First-principles data

crystal & symmetry & theory & remark & maximum zone-center phonon frequency (no LO-TO splitting) [cm⁻¹] \\
\hline
V$_{4}$Ru$_{3}$Co & P4/mmm & MACE-MPA-0 (machine-learned potential) & without LO-TO splitting & 266 \\